Simulation summary

We ran PBEsol ΔSCF on HSE06 geometries on a Si atom (bonded to 1 O at 1.64 Å and 3 Si at 2.44 to 2.48 Å; 1.4 Å from the defect's centre; 1.3 Å into the Si from the interface) at an O vacancy (charge 0; 0.9 Å into the Si from the interface) in a stack of atomistic model 2 of SiO$_{2}$ on the (001) surface of silicon (remark: atoms' shifts narrowly missed their lab check; one small model of the interface; the frozen core made Si's shifts 12% too large in test molecules) and found that its ΔE$_{B}$(Si 2p) referenced to the mean E$_{B}$ inside the Si without the defect is 1.06 eV, its Si 2p ΔBE (initial-state part, ref. mean BE inside the Si without the defect) is 0.85 eV and its ΔBE(Si 2p), final-state term, w.r.t. mean line inside defect-free Si is 0.21 eV.

We ran PBEsol ΔSCF on HSE06 geometries on a Si atom (bonded to 4 C at 1.70 to 1.89 Å; bonded to the added C; 5.0 Å into the 4H-SiC from the interface) at interstitial C (charge -2; 6.5 Å into the 4H-SiC from the interface) in a stack of SiO2 on 4H-SiC(11-20) (remark: atoms' shifts narrowly missed their lab check; one small model of the interface; the frozen core made Si's shifts 12% too large in test molecules) and found that its Si 2p XPS peak shift toward higher binding energy relative to the mean line inside defect-free 4H-SiC is -1.88 eV, its Si 2p initial-state shift with respect to the average binding energy in the interior of the 4H-SiC without the defect is -1.83 eV and its Si 2p final-state shift with respect to the mean line in the interior of pristine 4H-SiC is -0.05 eV.

We ran PBEsol ΔSCF on r²SCAN geometries on the N-H pair (N$_{\mathrm{i}}$–H$_{\mathrm{i}}$) in c-Si (charge 0, atom: Si with 4 Si at 2.32 to 2.37 Å, 3.1 Å from the defect) (remark: such values missed their lab check; one k-point can split like atoms by about 0.3 eV; the frozen core may make Si's shifts 10 to 20% too large) and found that its Si 2p binding energy shift with respect to the pristine bulk is -0.20 eV.